Simulation summary

1. CaCeCuSe3 (Cmcm): r²SCAN+rVV10 electron mass (along a) 0.57 m_e, electron mass (along c) 1.6 m_e, electron mass (along b) 1.6 m_e
2. C7H8CuIN2O2 (P-1): r²SCAN+rVV10 electron mass (at 30° from [10−1]) 4.1 m_e, electron mass (at 19° from [101]) 8.2 m_e
3. SnV2(P2O7)2 (P1): r²SCAN+U electron mass (at 9° from [01−1]) 6.6 m_e, electron mass (at 13° from the normal to the bc plane) 38 m_e
4. NaOsTeO6 (P312): r2SCAN electron mass (in the ab plane) 1.2 m_e
5. Sr5Bi2O2 (P4/mmm): r²SCAN+rVV10 electron mass (in the ab plane) 0.64 m_e, electron mass (along c) 0.11 m_e
6. Sm4Si2O7Se3 (I41/amd): r2SCAN electron mass (in the ab plane) 3.7 m_e, electron mass (along c) 1.0 m_e
7. Cs3US4 (Cmmm): r²SCAN+rVV10 electron mass (along c) 5.5 m_e, electron mass (along a) 22 m_e
8. AgAlCl4 (I-4): r²SCAN+rVV10 electron mass (in the ab plane) 0.47 m_e, electron mass (along c) 0.46 m_e
9. SrSn2Se3 (Immm): r²SCAN+rVV10 electron mass (along b) 0.069 m_e, electron mass (along a) 0.67 m_e, electron mass (along c) 0.68 m_e
10. CaGe5Br12 (C2/m): r²SCAN+rVV10 electron mass (along b) 0.32 m_e, electron mass (along a) 0.32 m_e
11. Gd5O4(TeO3)2I3 (C2/m): r2SCAN electron mass (along b) 0.88 m_e, electron mass (at 9° from the normal to the ab plane) 1.9 m_e, electron mass (at 9° from a) 6.0 m_e
12. KYP2S6 (P-1): r2SCAN electron mass (at 6° from [01−1]) 0.85 m_e, electron mass (at 8° from [011]) 1.6 m_e, electron mass (at 3° from the normal to the bc plane) 3.1 m_e
13. Rb5SbS4Br2 (Amm2): r²SCAN+rVV10 electron mass (along c) 1.3 m_e, electron mass (along b) 1.4 m_e, electron mass (along a) 1.6 m_e
14. NaRu(PO4)2 (R-3): r2SCAN electron mass (in the ab plane) 2.5 m_e
15. K2BaSb2O7 (I4/mmm): r2SCAN electron mass (in the ab plane) 0.32 m_e, electron mass (along c) 0.95 m_e
16. TiS2 (P63/mmc): r²SCAN+rVV10 electron mass (in the ab plane) 0.52 m_e, electron mass (along c) 1.0 m_e; vs experimental value: TiS2 (C6 (CdI2 type), P-3m1): electron mass 1.5 m_e (9e+20 carriers per cm³, 298 K, n-type, slightly Ti-rich)
17. Na2CeAcS4 (P2/m): r²SCAN+rVV10 electron mass (along b) 6.7 m_e, electron mass (at 6° from [10−1]) 10 m_e, electron mass (at 9° from [101]) 18 m_e
18. C4H4CuIN2S (P-1): r²SCAN+rVV10 electron mass (at 3° from a) 2.4 m_e, electron mass (at 20° from the normal to the ac plane) 13 m_e, electron mass (at 7° from the normal to the ab plane) 44 m_e
19. Rb3Na3CdBr8 (R-3m): r²SCAN+rVV10 electron mass (in the ab plane) 0.46 m_e, electron mass (along c) 0.52 m_e
20. Sr3AlO4F (I4/mcm): r2SCAN electron mass (in the ab plane) 0.43 m_e, electron mass (along c) 0.43 m_e
21. CsPu2Br6 (C2/m): r²SCAN+rVV10 electron mass (along b) 11 m_e, electron mass (along a) 28 m_e
22. Na2LiAgSe2 (Ibam): r2SCAN electron mass (along c) 0.20 m_e, electron mass (along a) 0.22 m_e, electron mass (along b) 0.25 m_e
23. Cs2MnNp2S6 (C2/m): r²SCAN+rVV10 electron mass (along a) 17 m_e, electron mass (along b) 20 m_e
24. Cs2Bi2ZnSe5 (Pnma): r²SCAN+rVV10 electron mass (along c) 0.16 m_e, electron mass (along b) 0.82 m_e, electron mass (along a) 23 m_e